Simulation summary

| Formula | Symmetry | Case | Method | Result |
|---|---|---|---|---|
| Ir₂Pd₂CoNi₃Si₄ | Fmm2, orthorhombic | - | MGGAC | density of states within about 0.4 eV of the Fermi level 0.484 states/eV per atom |
| CdMnSi | P4/nmm | - | OFR2 | density of states within about 0.4 eV of the Fermi level 0.478 states/eV per atom; largest spin moment on one atom 2.171 μB |
| MgScCuZn | P-43m, cubic | - | DFT-PBEsol | density of states within about 0.4 eV of the Fermi level 0.559 states/eV per atom |
| MgMnCo2 | R-3m | on the lattice of MgMnRh2 | HSEsol | density of states within about 0.4 eV of the Fermi level 0.351 states/eV per atom; spin polarisation near the Fermi level -22.16 %; largest spin moment on one atom 4.298 μB |
| Ca₄Co₃Ir₃Pb₂ | R-3m, rhombohedral | - | DFT-PBEsol | density of states within about 0.4 eV of the Fermi level 1.021 states/eV per atom; spin polarisation near the Fermi level -33.37 %; largest spin moment on one atom 1.217 μB |
| PtGeNiSi₃ | Pm, monoclinic | - | DFT-PBEsol | density of states within about 0.4 eV of the Fermi level 0.303 states/eV per atom |
| Ta₄Cr₃C₇ | R3, rhombohedral | ↑↑↓ | DFT (r2SCAN) | density of states within about 0.4 eV of the Fermi level 0.272 states/eV per atom; spin polarisation near the Fermi level -19.68 %; largest spin moment on one atom 2.497 μB |
| Zr₆FeZn₅ | Immm, orthorhombic | - | DFT (LDA) | density of states within about 0.4 eV of the Fermi level 0.645 states/eV per atom; largest spin moment on one atom 0.000 μB |